DFT results

Ni6In2N in Fm-3m, neutral In vacancy, 36-atom cell by HSEsol (remark: doubtful: the average over energy may be far from the value at the Fermi level itself, and can even change the other way) → density of electronic states g(E) within roughly 0.4 eV on either side of the Fermi level 0.388 states/eV per atom
L10 VIr in P4/mmm, Al substituting for Ir, 1 in 16 by HSE06 hybrid DFT (remark: doubtful: the cells may differ in a second way, such as a distortion that only some of them made, so their differences needn't come from the stated change) → density of electronic states g(E) within roughly 0.4 eV on either side of the Fermi level 0.553 states/eV per atom
AgCu2 in Fd-3m, cubic, Au dopant on an Ag site, 1 in 8 by rMS-RPBEl → density of electronic states g(E) within roughly 0.4 eV on either side of the Fermi level 0.316 states/eV per atom
Ti2W in P-3m1, trigonal by HSE12s → density of electronic states g(E) within roughly 0.4 eV on either side of the Fermi level 1.112 states/eV per atom
Zr2TiVC4 in R3m, rhombohedral by rev-vdW-DF2 → density of electronic states g(E) within roughly 0.4 eV on either side of the Fermi level 0.291 states/eV per atom
FeCo7 in Fm-3m, neutral Fe vacancy, 32-atom cell by r2SCAN+rVV10 → density of electronic states g(E) within roughly 0.4 eV on either side of the Fermi level 0.726 states/eV per atom, spin polarization P close to the Fermi level -66.53 %, net magnetic moment of the simulation cell (spin only) 59.49 μB, largest local spin magnetic moment μ_spin 2.944 μB
CuGa4AlO8 in F-43m, neutral O vacancy (next to 1 Cu and 3 Ga), 28-atom cell by HSE06 hybrid DFT → density of electronic states g(E) within roughly 0.4 eV on either side of the Fermi level 0.000 states/eV per atom
La8As3PS4 in R-3m, rhombohedral, neutral interstitial H, 32-atom cell by DFT (PBEsol) → density of electronic states g(E) within roughly 0.4 eV on either side of the Fermi level 0.366 states/eV per atom
BaGe3 in I4/mmm, Sr substituting for Ba (12-fold site), 1 in 8 by HSE06 hybrid DFT → density of electronic states g(E) within roughly 0.4 eV on either side of the Fermi level 0.341 states/eV per atom
BaCu2Al3 in P6/mmm, hexagonal, neutral Cu antisite on the Al site, 36-atom cell by HSE06 hybrid DFT → density of electronic states g(E) within roughly 0.4 eV on either side of the Fermi level 0.329 states/eV per atom
Zr3Ta3NiGe2 in P-62m, hexagonal by r2SCAN meta-GGA → density of electronic states g(E) within roughly 0.4 eV on either side of the Fermi level 0.556 states/eV per atom, Zr6NiGe2–Ta6NiGe2 mixing energy (P-62m endmembers as reference) 114.9 meV per atom
Ca2RuRh3Si4 in P-4m2, tetragonal, Au dopant on a Rh site (site 2 of 3), 1 in 12 by DFT (PBEsol) → density of electronic states g(E) within roughly 0.4 eV on either side of the Fermi level 0.404 states/eV per atom
MnFeGe in P-62m, hexagonal by HSE06 hybrid DFT → density of electronic states g(E) within roughly 0.4 eV on either side of the Fermi level 0.282 states/eV per atom, spin polarization P close to the Fermi level -30.92 %, largest local spin magnetic moment μ_spin 3.620 μB
Sc8As3Te4S in R-3m, rhombohedral, neutral As antisite on the Sc site (next to 2 As, 1 S and 3 Te), 32-atom cell by r2SCAN meta-GGA → density of electronic states g(E) within roughly 0.4 eV on either side of the Fermi level 0.428 states/eV per atom
La3Pt4Ge2Si2 in Immm, orthorhombic, neutral native La interstitial, 33-atom cell by DFT (PBEsol) → density of electronic states g(E) within roughly 0.4 eV on either side of the Fermi level 0.599 states/eV per atom
VRh6Al in P4/mmm, tetragonal, Au dopant on a Rh site (site 2 of 2), 1 in 24 by r2SCAN meta-GGA → density of electronic states g(E) within roughly 0.4 eV on either side of the Fermi level 0.753 states/eV per atom
HfTiInN in P-3m1, trigonal, Nb dopant on a Ti site, 1 in 8 by HSE06 hybrid DFT → density of electronic states g(E) within roughly 0.4 eV on either side of the Fermi level 0.311 states/eV per atom
YPd2Al3 in P6/mmm, hexagonal, Cd dopant on an Al site, 1 in 18 by DFT (PBEsol) → density of electronic states g(E) within roughly 0.4 eV on either side of the Fermi level 0.434 states/eV per atom
CoPt9Pd2 in P4/mmm, tetragonal by r2SCAN meta-GGA (remark: not the ground state) → density of electronic states g(E) within roughly 0.4 eV on either side of the Fermi level 1.209 states/eV per atom, spin polarization P close to the Fermi level -9.82 %, largest local spin magnetic moment μ_spin 2.330 μB
Zr2FeSi2 in C2/m, monoclinic, neutral interstitial C, 30-atom cell by EV93 → density of electronic states g(E) within roughly 0.4 eV on either side of the Fermi level 0.593 states/eV per atom
CuCoNiS4 in Imma, orthorhombic, neutral Cu antisite on the Ni site, 28-atom cell by r2SCAN meta-GGA → density of electronic states g(E) within roughly 0.4 eV on either side of the Fermi level 0.422 states/eV per atom
Sc4Pd2AgIn in R-3m, rhombohedral, neutral interstitial H, 32-atom cell by DFT (PBEsol) → density of electronic states g(E) within roughly 0.4 eV on either side of the Fermi level 0.790 states/eV per atom
V3Mo2Pd in P4/mmm, neutral Mo-on-V antisite (next to 8 Mo and 6 V), 24-atom cell by HSE06 hybrid DFT → density of electronic states g(E) within roughly 0.4 eV on either side of the Fermi level 0.739 states/eV per atom
Y2Ir5P2 in P4/mmm, tetragonal, neutral vacancy on the Ir sublattice (12-fold site), 36-atom cell by DFT (PBEsol) → density of electronic states g(E) within roughly 0.4 eV on either side of the Fermi level 0.398 states/eV per atom
HfV2H4 in I41/a, tetragonal, Ni dopant on a vanadium site, 25% Ni by MN12-L → density of electronic states g(E) within roughly 0.4 eV on either side of the Fermi level 0.423 states/eV per atom
Ti2NbZn in P4/mmm, tetragonal, Ta dopant on a Nb site, 1 in 8 by rev-vdW-DF2 → density of electronic states g(E) within roughly 0.4 eV on either side of the Fermi level 1.053 states/eV per atom
In4Al2N5As in Cm, monoclinic by r2SCAN meta-GGA → density of electronic states g(E) within roughly 0.4 eV on either side of the Fermi level 0.062 states/eV per atom
Y2PtPd5 in Pbam, orthorhombic, neutral Pt antisite on the Y site, 32-atom cell by DFT-LDA → density of electronic states g(E) within roughly 0.4 eV on either side of the Fermi level 0.676 states/eV per atom
Pd2SeS3 in P21, As substituting for Se, 1 in 4 by HSE06 hybrid DFT → density of electronic states g(E) within roughly 0.4 eV on either side of the Fermi level 0.124 states/eV per atom
CoPt3 in Pm-3m, Ga substituting for Pt, 16.7% Ga by HISS → density of electronic states g(E) within roughly 0.4 eV on either side of the Fermi level 0.274 states/eV per atom, spin polarization P close to the Fermi level -2.54 %, net magnetic moment of the simulation cell (spin only) 6.257 μB, largest local spin magnetic moment μ_spin 2.605 μB
Al4HfZr2C6 in R-3m, neutral C vacancy (next to 3 Al and 3 Zr), 52-atom cell by DFT (PBEsol) → density of electronic states g(E) within roughly 0.4 eV on either side of the Fermi level 0.164 states/eV per atom
AlB3P2As2 in P3m1, trigonal, S dopant on a P site (site 1 of 2), 1 in 8 by r2SCAN meta-GGA → density of electronic states g(E) within roughly 0.4 eV on either side of the Fermi level 0.140 states/eV per atom